Mo(NH)F<sub>6</sub>_ads → MoF<sub>6</sub>_ads + NH_ads on Mo<sub>2</sub>N(001) (β phase, Mo/N surface termination)
functional: RPBE//rev-vdW-DF2
energy barrier for the surface reaction from the adsorbed initial state: 0.97 eV

gas-phase reaction vtms → Si(CH2)(CH3)2 + C2H4, vtms: vinyltrimethylsilane, SiC5H12
functional: RPBE//PBE0-D3(BJ)
remark: the same calculation in ωB97M-V missed its lab check on main-group barriers
one-step enthalpy of activation, 298 K: 321.8 kJ/mol